DFT results

r²SCAN+rVV10 run on MgNi3B (No. 221), (1 1 0) surface plane finished: electron work function = 4.46 eV
r²SCAN run on Ho2Ni2Pb (No. 65), (0 4 1) surface plane, spin-paired calculation finished: electron work function = 3.60 eV
PBEsol run on Ta3AuC2 (No. 164), (0001) surface plane finished: electron work function = 5.12 eV
r²SCAN run on Zr2BeB3 (No. 148), (4-2-23) surface plane finished: electron work function = 4.01 eV
r²SCAN run on BaAl4 (No. 139), (1 0 1) surface plane finished: electron work function = 2.42 eV
r²SCAN run on Ti3Al7 (No. 12), (3 0 -1) surface plane finished: electron work function = 4.30 eV
r²SCAN run on Cu3Al (No. 139), (1 1 1) surface plane finished: electron work function = 4.66 eV
r²SCAN run on MnAuS2 (No. 166), (01-12) surface plane finished: electron work function = 5.49 eV
r²SCAN run on CaPd5 (No. 191), (11-20) surface plane finished: electron work function = 4.39 eV
r²SCAN run on Mn4SiB4 (No. 71), (1 0 1) surface plane finished: electron work function = 4.74 eV
r²SCAN run on Sc2HgB3 (R-3m), (0001) surface finished: electron work function = 4.27 eV
r²SCAN run on Zr2NiP2 (No. 194), (10-12) surface plane, spin-paired calculation finished: electron work function = 3.57 eV